Simulation summary

Compound	Space group	Theory	CIELAB lightness L*	a* (CIELAB colour)	b* coordinate in CIELAB colour space	Chroma (C*ab)
MgNiAs	R-3m	r2SCAN meta-GGA	64	6	-1	6
V3Fe2Pt3	Immm	r2SCAN meta-GGA	80	0.00	-3	3
Sr4InS5	I4	r2SCAN+rVV10	53	-3	-2	3
Eu2Pt2O7	Fd-3m	r2SCAN meta-GGA	56	0.00	-6	6
Ag2V3TeS6	Amm2	r2SCAN meta-GGA	70	1	5	6
Sc4Zn3In	R-3m	r2SCAN meta-GGA	76	2	3	4
La3Bi7	Cmmm	r2SCAN+rVV10	82	0.00	-2	2
Y6ZnGa2	Immm	r2SCAN meta-GGA	77	0.00	4	4
SrLa2Mg3	P4/mmm	r2SCAN meta-GGA	81	-3	4	5
Sm2Rh3Ge	R-3m	r2SCAN meta-GGA	80	1	2	2
AgAu4Zn2Si	R-3m	r2SCAN meta-GGA	90	0.00	2	2
V2ZnAl	P4/mmm	r2SCAN meta-GGA	79	-1	-3	3